Simulation summary

compound & symmetry & theory & electronic DOS in a window of about ±0.2 eV centered on the Fermi energy [states/eV per atom] \\
\hline
SrZn₂GeSi & I4mm & DFT-LDA & 0.217 \\